According to DFT (r2SCAN), a (100)-oriented surface of Sc1 Sn1 Sr1 (space group #129) (film 9.5 angstroms in thickness) has a mean distance to the nearest neighbour of 3.075 Å, a distance between the film's outermost nuclei of 7.149 Å and a shortest distance between two atoms of 2.869 Å.
At the DFT-PBEsol level, a (101)-oriented surface of B2 C2 Sm1 (space group #127) (film 6.1 angstroms in thickness) shows a mean distance to the nearest neighbour of 1.687 Å, a distance between the film's outermost nuclei of 4.917 Å and a shortest distance between two atoms of 1.455 Å.
At the DFT-PBEsol level, Cu1 O6 Ta1 V1 (space group #1) (remark: not the ground state) shows a mean distance to the nearest neighbour of 1.809 Å, a lattice constant a of 3.763 Å, a lattice constant b of 4.987 Å, a lattice constant c of 6.342 Å, a mean distance from V to its 5 nearest neighbours of 1.862 Å and a mean distance from Ta to its 5 nearest neighbours of 1.950 Å.
At the DFT-PBEsol level, a (010)-oriented surface of ordered In₀.₆Al₀.₄P₀.₈As₀.₂ (space group #44) (film 6.1 angstroms in thickness) shows a mean distance to the nearest neighbour of 2.452 Å, a distance between the film's outermost nuclei of 4.624 Å and a shortest distance between two atoms of 2.358 Å.
According to DFT (r2SCAN), the (10-10) surface of Sc2Au4ZnGa (space group R-3m) (4.0 Å film) has a mean distance to the nearest neighbour of 2.689 Å, a distance between the film's outermost nuclei of 3.146 Å and a shortest distance between two atoms of 2.589 Å.
At the DFT-PBEsol level, the (001) surface of ScFe4P2 (space group P42/mnm) (5.3 Å film) shows a mean distance to the nearest neighbour of 2.297 Å, a distance between the film's outermost nuclei of 3.741 Å and a shortest distance between two atoms of 2.232 Å.
According to DFT (r2SCAN), the (001) surface of Sc4BBi2 (space group I4/mmm) (22.4 Å film) has a mean distance to the nearest neighbour of 2.527 Å, a distance between the film's outermost nuclei of 19.66 Å and a shortest distance between two atoms of 2.260 Å.
According to DFT-PBEsol, the (11-20) surface of CsNaHgF6 (space group P312) (5.9 Å film) has a mean distance to the nearest neighbour of 2.125 Å, a distance between the film's outermost nuclei of 5.389 Å and a shortest distance between two atoms of 1.954 Å.
According to DFT-PBEsol, a (110)-oriented slab of Mg1 Zn2 Zr1 (~12 Å thick, outermost Mg replaced by Hf) has a mean distance to the nearest neighbour of 2.787 Å, a height between the outermost atoms of 9.458 Å and a distance from a replaced site to the nearest atom of the rest of the film of 2.847 Å.
At the hybrid DFT (HSE06) level, a (112̄0)-oriented surface of ordered Ga₀.₂₅Al₀.₇₅P₀.₅As₀.₅ (space group #156) (film 3.9 angstroms in thickness) shows a mean distance to the nearest neighbour of 2.332 Å, a distance between the film's outermost nuclei of 2.514 Å and a shortest distance between two atoms of 2.291 Å.
According to DFT (r2SCAN), a (010)-oriented surface of P4 Pd1 Sr3 (space group #71) (film 13.6 angstroms in thickness) has a mean distance to the nearest neighbour of 2.535 Å, a distance between the film's outermost nuclei of 13.10 Å and a shortest distance between two atoms of 2.128 Å.
At the DFT-PBEsol level, a (010)-oriented slab of Co2 Ir1 W1 (~9 Å thick ({10-10} of the parent hexagonal lattice), outermost Ir replaced by Ni) shows a mean distance to the nearest neighbour of 2.438 Å, a height between the outermost atoms of 7.025 Å and a distance from a replaced site to the nearest atom of the rest of the film of 2.404 Å.